DFT results

Compound & System & Functional & Strain energy [meV atom⁻¹] & Mean biaxial stress (tension positive) [GPa] \\
\hline
rock-salt AgCl & biaxially strained by +3% in the (110) plane & vdW-DF & 4.142 & 0.920 \\